{"formula": "an isolated pair of neutral H and Br atoms", "case": "lowest electronic state found, relative to the separate atoms", "xc": "scalar-relativistic LDA", "remark": "not checked against measurements", "interaction energy (0.05 Å apart) [eV]": 6785.7, "interaction energy (0.07 Å apart) [eV]": 4251.8, "interaction energy (0.1 Å apart) [eV]": 2494.6, "interaction energy (0.125 Å apart) [eV]": 1740.2, "interaction energy (0.15 Å apart) [eV]": 1266.8, "interaction energy (0.2 Å apart) [eV]": 725.0}
{"formula": "isolated neutral Nb–Mo diatomic system", "case": "lowest-energy electronic solution found, vs. two non-interacting atoms", "xc": "scalar-relativistic MP2", "remark": "not checked against measurements; far from CCSD(T), as second order isn't enough", "interaction energy (1.4 Å apart) [eV]": 14.16}
{"formula": "isolated neutral In–Au diatomic system", "case": "lowest-energy electronic solution found, vs. two non-interacting atoms", "xc": "scalar-relativistic Hartree-Fock", "remark": "not checked against measurements", "interaction energy (0.9 Å apart) [eV]": 502.9, "interaction energy (1 Å apart) [eV]": 321.9, "interaction energy (1.1 Å apart) [eV]": 209.2, "interaction energy (1.2 Å apart) [eV]": 137.7, "interaction energy (1.3 Å apart) [eV]": 91.23, "interaction energy (1.4 Å apart) [eV]": 59.69}
{"formula": "isolated neutral Be–Ge diatomic system", "case": "lowest-energy electronic solution found, vs. two non-interacting atoms", "xc": "scalar-relativistic ωB97M-V", "remark": "not checked against measurements", "interaction energy (0.1 Å apart) [eV]": 8995.7, "interaction energy (0.125 Å apart) [eV]": 6250.5, "interaction energy (0.15 Å apart) [eV]": 4530.1, "interaction energy (0.2 Å apart) [eV]": 2574.4, "interaction energy (0.25 Å apart) [eV]": 1588.5, "interaction energy (0.3 Å apart) [eV]": 1051.7}
{"formula": "isolated neutral Kr–Sr diatomic system", "case": "lowest-energy electronic solution found, vs. two non-interacting atoms", "xc": "scalar-relativistic MP2", "remark": "not checked against measurements; less sure, as one determinant describes the pair poorly", "interaction energy (1.1 Å apart) [eV]": 138.4, "interaction energy (1.2 Å apart) [eV]": 98.27}
{"formula": "isolated neutral Ti–As diatomic system", "case": "lowest-energy electronic solution found, vs. two non-interacting atoms", "xc": "scalar-relativistic ωB97M-V", "remark": "not checked against measurements", "interaction energy (0.25 Å apart) [eV]": 7868.6, "interaction energy (0.3 Å apart) [eV]": 5114.4, "interaction energy (0.35 Å apart) [eV]": 3520.3, "interaction energy (0.4 Å apart) [eV]": 2508.6, "interaction energy (0.45 Å apart) [eV]": 1751.7, "interaction energy (0.5 Å apart) [eV]": 1248.5}
{"formula": "isolated neutral Co–W diatomic system", "case": "lowest-energy electronic solution found, vs. two non-interacting atoms", "xc": "scalar-relativistic ωB97M-V", "remark": "not checked against measurements", "interaction energy (0.7 Å apart) [eV]": 700.1, "interaction energy (0.8 Å apart) [eV]": 387.5, "interaction energy (0.9 Å apart) [eV]": 221.6}
{"formula": "an isolated pair of neutral Cl and Ar atoms", "case": "lowest electronic state found, relative to the separate atoms", "xc": "scalar-relativistic CCSD(T)", "remark": "not checked against measurements", "interaction energy (1.8 Å apart) [eV]": 4.834, "interaction energy (2 Å apart) [eV]": 2.355, "interaction energy (2.2 Å apart) [eV]": 1.111, "interaction energy (2.4 Å apart) [eV]": 0.504, "interaction energy (2.6 Å apart) [eV]": 0.213, "interaction energy (2.8 Å apart) [eV]": 0.075}
{"formula": "isolated neutral N–Re diatomic system", "case": "lowest-energy electronic solution found, vs. two non-interacting atoms", "xc": "scalar-relativistic MP2", "remark": "not checked against measurements; lacks spin-orbit coupling, which matters here", "interaction energy (1.4 Å apart) [eV]": -3.439, "interaction energy (1.5 Å apart) [eV]": -5.305}
{"formula": "isolated neutral H–As diatomic system", "case": "lowest-energy electronic solution found, vs. two non-interacting atoms", "xc": "scalar-relativistic MP2", "remark": "not checked against measurements", "interaction energy (0.6 Å apart) [eV]": 45.94, "interaction energy (0.7 Å apart) [eV]": 27.04, "interaction energy (0.8 Å apart) [eV]": 15.27, "interaction energy (0.9 Å apart) [eV]": 7.912, "interaction energy (1 Å apart) [eV]": 3.339, "interaction energy (1.1 Å apart) [eV]": 0.548}
{"formula": "an isolated pair of neutral Na and Hg atoms", "case": "lowest electronic state found, relative to the separate atoms", "xc": "scalar-relativistic LDA", "remark": "not checked against measurements", "interaction energy (1.2 Å apart) [eV]": 48.20, "interaction energy (1.3 Å apart) [eV]": 31.96, "interaction energy (1.4 Å apart) [eV]": 21.39, "interaction energy (1.5 Å apart) [eV]": 14.50, "interaction energy (1.6 Å apart) [eV]": 9.915, "interaction energy (1.8 Å apart) [eV]": 4.681}
{"formula": "isolated neutral Ca–Nb diatomic system", "case": "lowest-energy electronic solution found, vs. two non-interacting atoms", "xc": "scalar-relativistic r2SCAN", "remark": "not checked against measurements", "interaction energy (1.2 Å apart) [eV]": 53.00, "interaction energy (1.3 Å apart) [eV]": 34.99, "interaction energy (1.4 Å apart) [eV]": 22.76, "interaction energy (1.5 Å apart) [eV]": 14.60, "interaction energy (1.6 Å apart) [eV]": 9.220, "interaction energy (1.8 Å apart) [eV]": 3.513}
{"formula": "isolated neutral Ge–Nb diatomic system", "case": "lowest-energy electronic solution found, vs. two non-interacting atoms", "xc": "scalar-relativistic PBE0", "remark": "not checked against measurements", "interaction energy (2.2 Å apart) [eV]": -2.039}
{"formula": "an isolated pair of neutral Fe and Re atoms", "case": "lowest electronic state found, relative to the separate atoms", "xc": "scalar-relativistic PBE0", "remark": "not checked against measurements", "interaction energy (0.7 Å apart) [eV]": 696.5, "interaction energy (0.8 Å apart) [eV]": 386.5, "interaction energy (0.9 Å apart) [eV]": 221.1}
{"formula": "isolated neutral Ni–In diatomic system", "case": "lowest-energy electronic solution found, vs. two non-interacting atoms", "xc": "scalar-relativistic PBE0", "remark": "not checked against measurements", "interaction energy (2.2 Å apart) [eV]": -1.515}
{"formula": "isolated neutral O–Si diatomic system", "case": "lowest-energy electronic solution found, vs. two non-interacting atoms", "xc": "scalar-relativistic LDA", "remark": "not checked against measurements", "interaction energy (0.1 Å apart) [eV]": 8476.8, "interaction energy (0.125 Å apart) [eV]": 5950.9, "interaction energy (0.15 Å apart) [eV]": 4399.7, "interaction energy (0.2 Å apart) [eV]": 2655.8, "interaction energy (0.25 Å apart) [eV]": 1713.6, "interaction energy (0.3 Å apart) [eV]": 1141.7}
{"formula": "isolated neutral Ne–Nb diatomic system", "case": "lowest-energy electronic solution found, vs. two non-interacting atoms", "xc": "scalar-relativistic r2SCAN", "remark": "not checked against measurements", "interaction energy (1.1 Å apart) [eV]": 45.00, "interaction energy (1.2 Å apart) [eV]": 30.42, "interaction energy (1.3 Å apart) [eV]": 20.32, "interaction energy (1.4 Å apart) [eV]": 13.33, "interaction energy (1.5 Å apart) [eV]": 8.466, "interaction energy (1.6 Å apart) [eV]": 5.300}
{"formula": "an isolated pair of neutral Br and Sr atoms", "case": "lowest electronic state found, relative to the separate atoms", "xc": "scalar-relativistic ωB97M-V", "remark": "not checked against measurements", "interaction energy (2.2 Å apart) [eV]": -1.503, "interaction energy (2.4 Å apart) [eV]": -2.985}
{"formula": "isolated neutral Ag–Ir diatomic system", "case": "lowest-energy electronic solution found, vs. two non-interacting atoms", "xc": "scalar-relativistic CCSD(T)", "remark": "not checked against measurements; lacks spin-orbit coupling, which matters here", "interaction energy (1.8 Å apart) [eV]": 6.769, "interaction energy (2 Å apart) [eV]": 1.383, "interaction energy (2.2 Å apart) [eV]": -0.852, "interaction energy (2.4 Å apart) [eV]": -1.619}
{"formula": "isolated neutral Ca–Ir diatomic system", "case": "lowest-energy electronic solution found, vs. two non-interacting atoms", "xc": "scalar-relativistic LDA", "remark": "not checked against measurements", "interaction energy (0.3 Å apart) [eV]": 8747.8, "interaction energy (0.35 Å apart) [eV]": 5858.6, "interaction energy (0.4 Å apart) [eV]": 4028.2, "interaction energy (0.45 Å apart) [eV]": 2830.6, "interaction energy (0.5 Å apart) [eV]": 2038.9, "interaction energy (0.6 Å apart) [eV]": 1128.2}
{"formula": "an isolated pair of neutral S and Fe atoms", "case": "lowest electronic state found, relative to the separate atoms", "xc": "scalar-relativistic PBE0", "remark": "not checked against measurements", "interaction energy (0.2 Å apart) [eV]": 7953.0, "interaction energy (0.25 Å apart) [eV]": 5035.6, "interaction energy (0.3 Å apart) [eV]": 3290.3, "interaction energy (0.35 Å apart) [eV]": 2234.8, "interaction energy (0.4 Å apart) [eV]": 1560.1, "interaction energy (0.45 Å apart) [eV]": 1116.8}
{"formula": "isolated neutral Ar–As diatomic system", "case": "lowest-energy electronic solution found, vs. two non-interacting atoms", "xc": "scalar-relativistic CCSD(T)", "remark": "not checked against measurements", "interaction energy (1.5 Å apart) [eV]": 15.28, "interaction energy (1.6 Å apart) [eV]": 10.63, "interaction energy (1.8 Å apart) [eV]": 5.536, "interaction energy (2 Å apart) [eV]": 3.302, "interaction energy (2.2 Å apart) [eV]": 2.327, "interaction energy (2.4 Å apart) [eV]": 1.496}
{"formula": "an isolated pair of neutral Fe and Cd atoms", "case": "lowest electronic state found, relative to the separate atoms", "xc": "scalar-relativistic MP2", "remark": "not checked against measurements; less sure, as one determinant describes the pair poorly", "interaction energy (0.5 Å apart) [eV]": 1984.0, "interaction energy (1.3 Å apart) [eV]": 39.65, "interaction energy (2.6 Å apart) [eV]": -0.035}
{"formula": "isolated neutral Ca–Ba diatomic system", "case": "lowest-energy electronic solution found, vs. two non-interacting atoms", "xc": "scalar-relativistic r2SCAN", "remark": "not checked against measurements", "interaction energy (0.7 Å apart) [eV]": 631.0, "interaction energy (0.8 Å apart) [eV]": 405.9, "interaction energy (0.9 Å apart) [eV]": 274.0, "interaction energy (1 Å apart) [eV]": 188.8, "interaction energy (1.1 Å apart) [eV]": 128.8, "interaction energy (1.2 Å apart) [eV]": 88.83}